First-principles data

| Crystal | Case | Functional | Remark | Result |
|---|---|---|---|---|
| the reaction CH3CO* → CH3C* + O* on Mo(111) | - | harmonic transition-state theory on rev-vdW-DF2 | this method missed its lab check on barriers | log10(k_1/s⁻¹), forward step, T = 200 °C 9.6; log10(k_1/s⁻¹), forward step, T = 300 °C 10.2; log10(k_1/s⁻¹), forward step, T = 400 °C 10.7; base-10 logarithm of the per-site reverse rate constant in s⁻¹ at 300 °C and unit coverages -1.7 |
| reaction Ru(cymene)(chd)* → Ru(cyclo[C(C(CH3)2)CHCHC(CH3)CHCH])(chd)* + H* on Ru(10-11) | chd: 1,3-cyclohexadiene, cymene: p-cymene | harmonic transition-state theory on r2SCAN+rVV10//rev-vdW-DF2 | the same calculation in rev-vdW-DF2 missed its lab check on barriers | log10(k_1/s⁻¹), forward step, T = 200 °C 11.3; log10(k_1/s⁻¹), forward step, T = 300 °C 11.6; log10(k_1/s⁻¹), forward step, T = 400 °C 11.8; base-10 logarithm of the per-site reverse rate constant in s⁻¹ at 300 °C and unit coverages -19.4; reactive sticking coefficient at 300 °C (log10) 0.0 |